Calculated properties

| Formula | Space group | Case | Theory | Remark | Result |
|---|---|---|---|---|---|
| WRuIr2 | Amm2 | - | PBEsol | - | ρ(300 K) 12.0 μΩ-cm |
| Cs₂CaMgP₂ | P-4m2 | - | HSE06 | - | computed direct band gap 2.278 eV |
| TaGaAl₂ | I4/mmm | - | PBEsol | - | density of electronic states g(E) within roughly 0.2 eV on either side of the Fermi level 0.146 states/eV per atom; GH 105.4 GPa; Hill Young's modulus EH 253.6 GPa; elastic stiffness coefficient c11 259.9 GPa; elastic stiffness coefficient c12 119.3 GPa; elastic stiffness coefficient c13 57.11 GPa |
| Al₅P₂AsN₂ | I-4m2 | - | LDA | - | static dielectric constant κ 12.6 |
| Cd₂SnO₄ | Pbam | -2.4% biaxial strain in the (100) plane | MACE-MPA-0 (machine-learned potential) | - | E_strain 10.82 meV atom⁻¹; average in-plane normal stress (+ tensile, − compressive) -5.643 GPa |
| CaZnOTe | P6₃mc | - | HSE06 | - | wavenumber of the lowest-lying optical phonon at the Brillouin zone centre (negative if imaginary) 39.97 cm^-1 |
| Ga₅P₄Sb | I-4 | - | r2SCAN | - | hole effective mass (harmonic mean over directions) 0.202 m_e |
| BaSr₂Tl₃S₃Cl₃ | Cm | -1% biaxial strain in the (001) plane | r2SCAN | without LO-TO splitting | highest-frequency Γ mode without LO–TO splitting 226 cm^-1 |
| Cd3ZnS4 | P-43m | - | r2SCAN | - | density ρ 4.630 g cm⁻³; mean nearest-neighbor separation 2.425 Å; cell parameter a 5.753 Å; average distance between Cd and its 4 nearest neighbours 2.539 Å |
| AgPtCuAl | Pmmm | - | PBEsol | - | ΔHf -0.38 eV atom⁻¹ |
| PbSi7 | R3 | - | HSE06 | - | density of electronic states g(E) within roughly 0.2 eV on either side of the Fermi level 0.076 states/eV per atom |
| Ti₃Pt₃Ge₂Sn | I-4m2 | - | PBEsol | - | elastic stiffness coefficient c13 132.0 GPa; elastic stiffness coefficient c33 220.3 GPa; elastic stiffness coefficient c44 79.17 GPa; VRH Poisson's ratio 0.327; longitudinal sound velocity vl (polycrystalline) 4.911 km/s; speed of sound (shear waves, polycrystal) 2.489 km/s |
| FrAsN₂ | Fd-3m | - | LDA+SOC | - | longitudinal sound velocity vl (polycrystalline) 5.277 km/s; speed of sound (shear waves, polycrystal) 3.109 km/s; Debye temperature ΘD from the average sound velocity 401.9 K |
| ZnAl₂Se₄ | P-42m | - | r2SCAN | - | mean high-frequency relative permittivity 5.690; n∞ (orientational average) 2.385; optical birefringence (extraordinary minus ordinary) 0.003 |
| NbNiSi | P4/nmm | - | PBEsol | - | average volume per atom 13.3 Å³ per atom |
| HfSiC2 | Cm | - | PBEsol | doubtful | static dielectric constant κ 17.2 |